Calculated properties

Task: estimate the r2SCAN meta-GGA result for Y2CTe (R-3m).
Answer: Y 4d projected DOS at the Fermi level (states/eV per Y atom) 0.093, C 2p projected DOS at the Fermi level (states/eV per C atom) 0.037, Te 5s projected DOS at the Fermi level (states/eV per Te atom) 0.00 and Te 5p projected DOS at the Fermi level (states/eV per Te atom) 0.087

Q: What does r2SCAN meta-GGA give for Mn2Rh6B (Fm-3m)?
A: The Mn 3d projected DOS at the Fermi level (states/eV per Mn atom) is 0.33, the Rh 4d projected DOS at the Fermi level (states/eV per Rh atom) is 0.78 and the B 2p projected DOS at the Fermi level (states/eV per B atom) is 0.18.

Q: What does r2SCAN meta-GGA give for intermetallic Rh2PtZn (Cm)?
A: The Rh 4d projected DOS at the Fermi level (states/eV per Rh atom) is 1.19, the Pt 5d projected DOS at the Fermi level (states/eV per Pt atom) is 0.61 and the Zn 3d projected DOS at the Fermi level (states/eV per Zn atom) is 0.016.

Task: estimate the r2SCAN+rVV10 result for barium tantalum phosphide (Ba3TaP4) (Pnma).
Answer: Ba 5d projected DOS at the Fermi level (states/eV per Ba atom) 0.056, Ta 5d projected DOS at the Fermi level (states/eV per Ta atom) 0.25 and P 3p projected DOS at the Fermi level (states/eV per P atom) 0.10

Task: estimate the r2SCAN meta-GGA result for Ce6Mg23Sb (Fm-3m).
Answer: Ce 5d projected DOS at the Fermi level (states/eV per Ce atom) 1.44, Ce 4f projected DOS at the Fermi level (states/eV per Ce atom) 0.40, Sb 5s projected DOS at the Fermi level (states/eV per Sb atom) 0.011 and Sb 5p projected DOS at the Fermi level (states/eV per Sb atom) 0.070

Task: estimate the r2SCAN meta-GGA result for intermetallic LaYAg (I4mm).
Answer: La 5d projected DOS at the Fermi level (states/eV per La atom) 0.98, La 4f projected DOS at the Fermi level (states/eV per La atom) 0.10, Y 4d projected DOS at the Fermi level (states/eV per Y atom) 0.84 and Ag 4d projected DOS at the Fermi level (states/eV per Ag atom) 0.053

Task: estimate the r2SCAN meta-GGA result for intermetallic Ti2Fe3Pt4 (C2/m).
Answer: Ti 3d projected DOS at the Fermi level (states/eV per Ti atom) 0.82, Fe 3d projected DOS at the Fermi level (states/eV per Fe atom) 0.63 and Pt 5d projected DOS at the Fermi level (states/eV per Pt atom) 0.22

Q: What does r2SCAN meta-GGA give for intermetallic CrPt9Sn2 (P4/mmm)?
A: The Cr 3d projected DOS at the Fermi level (states/eV per Cr atom) is 2.81, the Pt 5d projected DOS at the Fermi level (states/eV per Pt atom) is 0.82, the Sn 5s projected DOS at the Fermi level (states/eV per Sn atom) is 0.069 and the Sn 5p projected DOS at the Fermi level (states/eV per Sn atom) is 0.14.

Q: What does r2SCAN meta-GGA give for holmium rhodium germanide (HoRh6Ge4) (P-6m2)?
A: The Ho 5d projected DOS at the Fermi level (states/eV per Ho atom) is 0.32, the Rh 4d projected DOS at the Fermi level (states/eV per Rh atom) is 0.42, the Ge 4s projected DOS at the Fermi level (states/eV per Ge atom) is 0.047 and the Ge 4p projected DOS at the Fermi level (states/eV per Ge atom) is 0.14.

Q: What does r2SCAN meta-GGA give for B6C (R-3m)?
A: The B 2p projected DOS at the Fermi level (states/eV per B atom) is 0.083 and the C 2p projected DOS at the Fermi level (states/eV per C atom) is 0.066.

Task: estimate the r2SCAN meta-GGA result for Pd2RhTe2 (Ibam).
Answer: Pd 4d projected DOS at the Fermi level (states/eV per Pd atom) 0.26, Rh 4d projected DOS at the Fermi level (states/eV per Rh atom) 0.37, Te 5s projected DOS at the Fermi level (states/eV per Te atom) 0.021 and Te 5p projected DOS at the Fermi level (states/eV per Te atom) 0.30

Q: What does r2SCAN meta-GGA give for molybdenum nickel boride (MoNiB) (P2_1/m)?
A: The Mo 4d projected DOS at the Fermi level (states/eV per Mo atom) is 0.95, the Ni 3d projected DOS at the Fermi level (states/eV per Ni atom) is 0.69 and the B 2p projected DOS at the Fermi level (states/eV per B atom) is 0.15.